Computed values

| compound | case | theory | result |
|---|---|---|---|
| NH2/H-terminated GaN(10-10), with one NH2 per surface Ga and one H per surface N | reaction N-H* + Ga(NMe2)3 → N-Ga(NMe2)2* + HNMe2 (first ligand exchange), 0.99 nm² cell | r2SCAN+rVV10 | H-N distance at the transition state (a bond that the reaction forms) 1.33 Å; Ga-N distance at the transition state (a bond that the reaction forms) 1.97 Å; N-H distance at the transition state (a bond that the reaction breaks) 1.35 Å; Ga-N distance at the transition state (a bond that the reaction breaks) 1.98 Å; lower bound on the transition state's imaginary frequency 1196 cm-1 |
| hydroxylated α-cristobalite SiO2(101) with 4.9 single silanols per nm² | reaction O-H* + Mn(iPr-amd)2 → O-Mn(iPr-amd)* + HiPr-amd (first ligand exchange; iPr-amd = N,N'-diisopropylacetamidinato), 1.63 nm² cell | r2SCAN+rVV10 | H-N distance at the transition state (a bond that the reaction forms) 1.34 Å; Mn-O distance at the transition state (a bond that the reaction forms) 2.42 Å; O-H distance at the transition state (a bond that the reaction breaks) 1.15 Å; Mn-N distance at the transition state (a bond that the reaction breaks, shorter of two) 2.11 Å; Mn-N distance at the transition state (a bond that the reaction breaks, longer of two) 2.37 Å; lower bound on the transition state's imaginary frequency 465 cm-1 |